Computed values

[B2GP-PLYP-D3(BJ)//ωB97X-D3(BJ)] the gas-phase dissociative ionization e⁻ + ZnMe(OH) → ZnMe + OH⁺ + 2 e⁻ (remark: not checked against measurements): 0 K thermochemical limit for the reaction = 17.28 eV
[ωB97M-V//ωB97X-D3(BJ)] the gas-phase dissociative electron attachment e⁻ + MoOCl3 → MoOCl2⁻ + Cl (remark: not checked against measurements): 0 K thermochemical limit for the reaction = 1.01 eV
[B2GP-PLYP-D3(BJ)//ωB97X-D3(BJ)] the gas-phase dissociative ionization e⁻ + CH2OH → HCHO⁺ + H + 2 e⁻, parent molecule: hydroxymethyl radical (remark: not checked against measurements): 0 K thermochemical limit for the reaction = 12.04 eV
[r2SCAN-D4//ωB97X-D3(BJ)] gas-phase dissociative ionization e⁻ + ZnEt2(OH2) → ZnEt(OH2)⁺ + C2H5 + 2 e⁻ (remark: not checked against measurements): 0 K thermochemical limit for the reaction = 8.19 eV
[r2SCAN-D4//ωB97X-D3(BJ)] electron-impact dissociative attachment of Ru(O)H gas forming RuO and H⁻ (remark: not checked against measurements): 0 K thermochemical limit for the reaction = 2.13 eV
[PBE0-D3(BJ)//ωB97X-D3(BJ)] the gas-phase dissociative electron attachment e⁻ + BH3(NH3) → BH2(NH3)⁻ (as loosely held pieces) + H (remark: not checked against measurements): 0 K thermochemical limit for the reaction = 2.78 eV
[ωB97M-V//ωB97X-D3(BJ)] appearance of F⁺ from gaseous WF(OH) under electron impact (co-products: W(OH) + 2 e⁻) (remark: not checked against measurements; a ground state's spin is unsure): 0 K thermochemical limit for the reaction = 23.83 eV
[B2GP-PLYP-D3(BJ)//ωB97X-D3(BJ)] gas-phase dissociative electron attachment e⁻ + BCl(OMe) → BCl + OCH3⁻ (remark: not checked against measurements): 0 K thermochemical limit for the reaction = 2.75 eV
[r2SCAN-D4//ωB97X-D3(BJ)] gas-phase dissociative electron attachment e⁻ + SiF2(OiPr) → SiF2⁻ + OiPr (remark: not checked against measurements): 0 K thermochemical limit for the reaction = 2.57 eV
[PBE0-D3(BJ)//ωB97X-D3(BJ)] electron-impact dissociative attachment of GeCl3 gas forming GeCl2 and Cl⁻ (remark: not checked against measurements): 0 K thermochemical limit for the reaction = -1.49 eV
[r2SCAN-D4//ωB97X-D3(BJ)] gas-phase dissociative electron attachment e⁻ + SnCl2(OiPr) → SnCl2 + OiPr⁻ (remark: not checked against measurements): 0 K thermochemical limit for the reaction = -0.23 eV
[r2SCAN-D4//ωB97X-D3(BJ)] the gas-phase dissociative ionization e⁻ + c-C6H12 → C6H11⁺ (SMILES [CH]1CCCCC1) + H + 2 e⁻, parent molecule: cyclohexane: 0 K thermochemical limit for the reaction = 11.00 eV
[B2GP-PLYP-D3(BJ)//ωB97X-D3(BJ)] electron-impact ion-pair formation from gas-phase SnF2Br giving SnFBr⁺ and F⁻ (remark: not checked against measurements): 0 K thermochemical limit for the reaction = 9.50 eV
[CCSD(T)//ωB97X-D3(BJ)] dissociative electron ionisation of isolated Si(CF3)F to Si(CF3)⁺ + F + 2e⁻ (cation rearranged) (remark: not checked against measurements): 0 K thermochemical limit for the reaction = 12.84 eV
[ωB97M-V//ωB97X-D3(BJ)] gas-phase dissociative electron attachment e⁻ + ScHEt2 → ScHEt⁻ + C2H5 (remark: not checked against measurements; spin-contaminated): 0 K thermochemical limit for the reaction = 2.21 eV
[B2GP-PLYP-D3(BJ)//ωB97X-D3(BJ)] gas-phase dissociative ionization e⁻ + WOCl4(PMe3) → WOCl3(PMe3)⁺ + Cl + 2 e⁻ (remark: not checked against measurements): 0 K thermochemical limit for the reaction = 9.59 eV